DFT results

rutile TiO2 with 1 Y for Ti and 1 V for Ti in 16 formula units, lowest arrangement found, stress-free, space group Cm, the ideal rutile cell's axes a ≤ b, single domain at 0 K and fixed strain; DFT (PBEsol) (remark: the same calculation in r2SCAN+rVV10 missed its lab check; the rutile cell can't hold a distortion that may lower it; the cell is polar, so this may be a frozen ferroelectric's response; its symmetry isn't settled; undoped rutile TiO2 comes out much too soft); lowest principal value of the static dielectric constant κ 75.6; lower bound on the middle principal static permittivity 230; max. principal static k-value 304